Computed values

Pt9Si (P-62m, no. 189)
functional: r²SCAN
E_form: -0.14 eV/atom

Zr3Se5 (Fddd, no. 70)
functional: r²SCAN+rVV10
E_form: -1.58 eV/atom

BaMnSbSe4 (Pnnm, no. 58)
functional: r²SCAN
E_form: -1.05 eV/atom

Al2SnAs2 (P21/c)
functional: r²SCAN+rVV10
E_form: -0.42 eV/atom

LiV2O4 (Fd-3m)
functional: GGA-PBEsol
E_form: -2.39 eV/atom

Ba4Ni5Ti4O20 (P3m1)
functional: r²SCAN+U
E_form: -2.41 eV/atom

SrRu2S5 (Pmn21, no. 31)
functional: r²SCAN
E_form: -1.04 eV/atom

CaZrSi (P4/nmm)
functional: r²SCAN
E_form: -0.52 eV/atom

SrSnNbN3 (Pbcn)
functional: r²SCAN
E_form: -0.89 eV/atom

YCu4Au (F-43m, no. 216)
functional: r²SCAN
E_form: -0.34 eV/atom

Cu4SnTe4 (P63mc, no. 186)
functional: r²SCAN+rVV10
E_form: -0.08 eV/atom

Al2SiO5 (Cmcm)
functional: HSE
E_form: -2.96 eV/atom
measured: Al2SiO5 (sillimanite, Pnma): formation enthalpy = -2587.8 kJ/mol (298 K, adjusted within uncertainties for consistency among polymorphs, calorimetry and phase equilibria)

LaMnAlO4 (P3, no. 143)
functional: r²SCAN+U
E_form: -3.13 eV/atom

YReNSeF2 (P-1, no. 2)
functional: r²SCAN+rVV10
E_form: -2.31 eV/atom

V2Ni2In (P4/mbm)
functional: r²SCAN
E_form: -0.06 eV/atom

AlSnN (P3m1, no. 156)
functional: r²SCAN+rVV10
E_form: -0.95 eV/atom

NiFe2SiO6 (C2/m, no. 12)
functional: r²SCAN+U
E_form: -2.03 eV/atom

V2FeCo (Fm-3m, no. 225)
functional: r²SCAN+rVV10
E_form: -0.05 eV/atom

CaNi3Se4 (C2/m, no. 12)
functional: r²SCAN
E_form: -0.68 eV/atom

NaSrNbVO6 (I4122, no. 98)
functional: r²SCAN
E_form: -2.85 eV/atom

Ti2CoNi (Pm-3m, no. 221)
functional: r²SCAN
E_form: -0.36 eV/atom

Hf3GeC2 (P63/mmc, no. 194)
functional: revTPSS
E_form: -1.01 eV/atom

TiO2 (Pn-3m, no. 224)
functional: r²SCAN
E_form: -3.10 eV/atom
measured: TiO2 (rutile, P42/mnm): formation enthalpy = -945 kJ/mol, or -3.26 eV/atom (298.15 K)

CoNi2Cu2 (R-3m, no. 166)
functional: r²SCAN
E_form: 0.02 eV/atom

YPdPt6Al4 (I-4m2, no. 119)
functional: r²SCAN
E_form: -1.07 eV/atom

SrSn2 (R-3m, no. 166)
functional: r²SCAN
E_form: -0.59 eV/atom

TlRuO4 (P-1, no. 2)
functional: r²SCAN
E_form: -0.94 eV/atom

CmPS3 (P21/c)
functional: r²SCAN+rVV10
E_form: -1.22 eV/atom

Li3BaHoO4 (P-42m, no. 111)
functional: r²SCAN
E_form: -2.52 eV/atom

AlP (P42/mnm, no. 136)
functional: r²SCAN+rVV10
E_form: -0.65 eV/atom
measured: AlP (F-43m): formation enthalpy = -39.8 kcal/mol (298 K)

RbSr2AsI2 (Pmmn)
functional: r²SCAN
E_form: -1.65 eV/atom

PtSnO4(CO2) (P21, no. 4)
functional: r²SCAN+rVV10
E_form: -1.26 eV/atom